Calculated properties

[r²SCAN] TaN in P6̄m2, Rh dopant on a N site, element-rich limits at μ_i = μ_i(pure element) or where a vacancy formation energy reaches zero, other compounds neglected (remark: not checked against measurements): dissolution energy of Rh from bulk Rh (Ta-rich) = 7.01 eV, dissolution energy of Rh from bulk Rh (N-rich) = 9.66 eV
[r²SCAN+rVV10 on r²SCAN geometries] Rh atom inserted into amorphous Ga₂O₃, in the 0 charge state, mean over the most stable site of each cell (remark: not checked against measurements; a learned potential made the glass; charge or spin leaves the guest in some cells): E_sol vs. bulk Rh = 1.73 eV, solution energy relative to an isolated Rh atom = -4.06 eV